Simulation summary

Compound  Symmetry  System  Method  Remark  Result
zinc blende Si0.5Ge0.5  -  Si-site Ag (Ag_Si), an ordered alloy, charge -2, spin 1/2, about C1 symmetry, nucleus: Ge with 3 Si at 2.37 to 2.39 Å and 1 Ag at 2.49 Å, with the most spin  HSE  -  spin density integrated over the atom's Voronoi cell 0.266 electrons; s-projected spin magnetization within the atom's PAW sphere 0.027 electrons; p contribution to the site's PAW-sphere spin magnetisation 0.137 electrons
hydroxyl-terminated α-Al2O3(0001), 15.3 bridging OH per nm²  -  reaction O-H* + O-HfCl3* → (O)2HfCl2* + HCl (later ligand exchange; following O-H* + HfCl4 → O-HfCl3* + HCl; the grafted Hf is bonded to one O and two OH of the surface), A = 1.37 nm² per surface cell  r2SCAN+rVV10  this method missed its lab check on barriers; a lower path may exist; the path ends above the lowest product, and the step's own rise may be far lower  max(E_j − E_i) over all states i and later states j of the reaction path, including the desorbed state 2.18 eV
Si3Ge in the P-4m2 structure with 0.521% substitution of Si by N (1.9×10²⁰ cm⁻³)  -  ordered alloy, neutral dopants repeated periodically, site with 4 Si neighbors, r2SCAN lattice constants of the undoped host, site symmetry m (C_s), SOC neglected  LAK on r2SCAN geometries  not checked against measurements; one dopant per cell can't show mixed charge states  no. of free carriers per dopant (host conduction or valence band) 0.00
hydroxylated hexagonal La2O3(0001) surface at a coverage of 10.0 OH nm⁻²  -  O atom (in C2H3O2; bonded to C, and to La of the surface; accepting an H bond from O; one of 2 alike) of reacted acetic acid (split into C2H3O2 (on La) and H (on O)), surface coverage 0.83 nm⁻²  r2SCAN ΔSCF on r2SCAN+rVV10 geometries  its lab check passed, but had no case like this; one of several forms of this termination; the surface is metastable, as it has a lower form; other products may be lower; a little less sure, as it converged slowly  O 1s core ionization energy (relative to the vacuum level of the surface with no adsorbate, calibrated using one experimental peak) 535.35 eV
silicon  Fd-3m, No. 227  interstitial F at a vacancy Frank partial dislocation, Burgers vector 1/3⟨111⟩, line along ⟨110⟩, fault plane (111), core structure: 5/7 ring, with every atom fourfold, one defect per 15.4 Å of line  HSE06 on r2SCAN geometries  the same calculation in r2SCAN missed its lab check  binding energy to the dislocation (positive = attractive) at a Fermi level 0.17 eV above the VBM 1.21 eV; binding energy to the dislocation (positive = attractive) at a Fermi level 0.92 eV above the VBM 1.24 eV
clean AlN (10-10)  -  reaction Ga(CH3)3(g) → Ga(CH3)2* + CH3* (dissociative adsorption; Ga(CH3)2 goes to the N atom and CH3 to the Al atom) at two top atoms that face each other across a trough (bare Al and bare N), A = 1.23 nm² per surface cell  HSE06-D3(BJ)//r2SCAN+rVV10  r2SCAN+rVV10 missed its lab check on barriers; a higher saddle may lie on the way; the saddle covers only a later part of the step; the saddle may be that of another motion  ΔE‡ (from the start of the path) 0.06 eV; ΔE‡ measured from the infinitely separated reactants -2.23 eV
otherwise H-covered 3C-SiC(001)-2×1  -  reaction H(g) + Cl* → HCl(g) (abstraction by a radical) at a surface Si atom, a neighbouring Si bears H, 1.52 nm² cell  transition-state theory on ωB97M-V//r2SCAN+rVV10  r2SCAN+rVV10 missed its lab check on barriers  log10 of the rate in s⁻¹ per unoccupied site for gas-phase reactant at 1 Torr crossing the barrier at 1100 °C 3.1; log10 of the rate in s⁻¹ per unoccupied site for gas-phase reactant at 1 Torr crossing the barrier at 1350 °C 3.5; log10 of the rate in s⁻¹ per unoccupied site for gas-phase reactant at 1 Torr crossing the barrier at 1600 °C 3.8
the gas-phase silylation VCl4 + Si2Cl6 → V(SiCl3)Cl3 + SiCl4  -  -  ωB97X-D3(BJ)  -  ΔS‡(298 K, 1 bar) relative to separated reactants on the doublet surface -190.1 J/(mol K); ZPE correction to the doublet barrier height measured from the isolated reactants 2.4 kJ/mol
zircon-type hafnium silicate  -  Hf-site Sb (Sb_Hf), charge 0, spin 1/2, about D2d symmetry, nucleus: Si with 4 O at 1.62 Å, 3.01 Å from the atom with the most spin, mean of 2 alike  DD-PBE0 on HSE06 geometries  this charge is never the stable one; the isotropic part lacks core polarization  isotropic ²⁹Si hyperfine parameter A_iso 4.20 MHz; silicon-29 dipolar hyperfine coupling constant (A∥ − A_iso)/2 -0.64 MHz
pristine Co(0001)  -  surface Co atom (bonded to 9 Co, and to S of the adsorbate; 0.1 Å above the adsorbate-free surface's top heavy atom; one of 3 alike) beside reacted COS (split into CO (on Co) and S (on Co)), surface coverage 1.19 nm⁻²  RPBE ΔSCF on r2SCAN+rVV10 geometries  its lab check passed, but had no case like this; its calibration, in a metal, may not carry over; other products may be lower; about the mean of a spin-split line  BE(Co 2p3/2) relative to the Fermi edge with single-line experimental calibration 778.21 eV
amorphous InGaZnO4 with 6.9 OH per nm²  -  Zr atom (in C7H11NZr; bonded to N and 5 C, and to 3 O of the surface) of the adsorbed product of the step O-H* + O-Zr(C5H5)(NMe2)2* → (O)2Zr(C5H5)(NMe2)* + HNMe2 (earlier: ZrCp(NMe2)3 binds at O-H and loses NMe2 as HNMe2), coverage 0.86 per nm²  r2SCAN ΔSCF on r2SCAN+rVV10 geometries  its lab check passed, but had no case like this; one small patch, and a learned potential made the glass; the surface is metastable, as it has a lower form; its calibration, in a metal, may not carry over; the product may have lower forms; less sure for a transition metal in a compound  Zr 3d5/2 core ionization energy (relative to the vacuum level of the surface with no adsorbate, calibrated using one experimental peak) 186.26 eV
As vacancy carrying 2 added H near the interface of an Al2O3 layer on Ga-terminated GaAs(001)  -  1.7 Å into GaAs from interface 1 (cation-terminated top (001) face of GaAs, in contact with Al2O3)  HSE  one site in one model; the defect moves or rebonds away from this site; includes a wider rearrangement of the stack; the passivant doesn't stay bonded at the defect; its depth differs with its charge; not checked against measurements  −ΔE for the capture of 2 free H atoms, with q = +3 before and after capture 4.78 eV; −ΔE for the capture of 2 free H atoms, with q = +2 before and after capture 3.83 eV
gaseous V(NtBu)Br3  -  name: tribromo(tert-butylimido)vanadium  G0W0@ωB97X-D3(BJ)//ωB97X-D3(BJ)  not checked against measurements  binding energy of occupied level 13, counted from the highest, with levels of like energy grouped 16.3 eV; binding energy of occupied level 14, counted from the highest, with levels of like energy grouped 18.5 eV; binding energy of occupied level 15, counted from the highest, with levels of like energy grouped 23.1 eV; binding energy of occupied level 16, counted from the highest, with levels of like energy grouped 23.7 eV; binding energy of occupied level 17, counted from the highest, with levels of like energy grouped 23.7 eV; binding energy of occupied level 18, counted from the highest, with levels of like energy grouped 27.8 eV
YAl3N4  Cm  Pd on Y's site, an ordered alloy  HSE  -  most positive stable charge state 3 e
CH3CH2CH2CH3(a) → CH3CH2CH2CH2(a) + H(a) on RuAl(110)-Al/Ru  -  -  RPBE//rev-vdW-DF2  the reactant is unbound in this method, so this means little  E_a from the adsorbed reactant 0.81 eV
titanium diboride  P6/mmm, No. 191  Re dissolved, element-rich limits at μ_i = μ_i(pure element) or where a vacancy formation energy reaches zero, other compounds neglected  optB86b-vdW on r2SCAN geometries  not checked against measurements; may not be converged with the cell's size; this route is in doubt  activation energy for interstitial diffusion at equilibrium under Ti-rich conditions, referenced to the most stable site 10.17 eV; activation energy for interstitial diffusion at equilibrium under B-rich conditions, referenced to the most stable site 13.46 eV
aqueous acid–base equilibrium [Pt(C2O4)(H2O)2] ⇌ H⁺ + [Pt(C2O4)(OH)(H2O)]⁻  -  ligand, in any protonation state: oxalate  DLPNO-CCSD(T)/CBS//B3LYP-D4 plus ωB97M-V/SMD solvation with no outer waters and a literature proton hydration energy  the same calculation in ωB97M-V/SMD missed its lab check; the method's mean absolute error on like measurements is 4.4 log units  acidity constant pK_a at 25 °C 5.0
bare Cu(111)  -  C atom (bonded to 3 H and N; one of 4 alike) of intact adsorbed SiMe2(NMe2)2, coverage 1.14 per nm²  r2SCAN ΔSCF on r2SCAN+rVV10 geometries  not checked against measurements; the hole is probably overscreened in this small cell  vacuum-referenced C 1s binding-energy shift (work function of the adsorbate-free surface added) vs. gas-phase SiMe2(NMe2)2 (C bonded to 3 H and N) -0.28 eV
boron arsenide  F-43m, No. 216  stretched along [221], otherwise unconstrained  GGA-PBEsol  the same calculation in r2SCAN missed its lab check  ideal tensile strength (first maximum of the true stress) 30.1 GPa
rock-salt MgO with 4 B for Mg and 2 Mg vacancies per 16 formula units  -  lowest-energy config. found, stress = 0, SG Cm  HSE06 on r2SCAN+rVV10 geometries  not checked against measurements; the rock-salt cell is partly reconstructed  calculated band gap 6.23 eV
amorphous In-Ga-Zn oxide (In:Ga:Zn = 1:2:1)  -  O atom (bonded to 1 In and 2 Ga at 1.85 to 2.16 Å), defect-free, quenched sample 7  r2SCAN with semicore states  such values missed their lab check; a learned potential made the glass  ¹⁷O C_Q 5.76 MHz
a single S adatom on bare CoSi2(111), ending in a Si-Co-Si trilayer  -  -  rev-vdW-DF2  the same calculation in r2SCAN+rVV10 missed its lab check on barriers  lowest hopping diffusion barrier 0.373 eV
amorphous In-Ga-O with In:Ga = 1:2  -  O atom (neighbours Ga at 1.85 Å (which has 4 O), Ga at 1.89 Å (4 O), Ga at 2.05 Å (5 O); 2.8 Å from the defect) at an O vacancy (charge +2; the missing O was bonded to 1 In and 2 Ga; nearest metals In at 2.1 Å, Ga at 2.2 Å, Ga at 2.4 Å, Ga at 3.0 Å and Ga at 3.7 Å), broadened by 1 eV, energy scale aligned to the experimental peak of ZnO  r2SCAN with a full core hole  not checked against measurements; a learned potential made the glass; includes a lasting rearrangement of the glass  O K-edge absorption cross section at the 1st of 4 peaks 1.07 Mb; σ_peak (O K-edge, 2nd of 4 peaks) 0.62 Mb; maximum cross-section of the 3rd of 4 peaks in the O K-edge absorption spectrum 0.56 Mb; cross section at the 4th of 4 maxima in the O K-edge XANES 0.46 Mb
amorphous In-Ga-O with In:Ga = 1:5  -  O atom (bonded to 1 In and 2 Ga; 2.55 Å from the defect) at an O vacancy with one H 2.8 Å away (charge -1; as H on metal; the missing O was bonded to 3 Ga; the metals nearest to the vacant site are Ga at 1.5 Å, Ga at 1.7 Å, Ga at 2.2 Å, Ga at 3.2 Å and Ga at 3.3 Å)  r²SCAN  such values missed their lab check; a learned potential made the glass; metals trap two of the electrons, and in HSE06 such forms are almost never as stable as charge +1  ¹⁷O C_Q -4.97 MHz; η_Q 0.38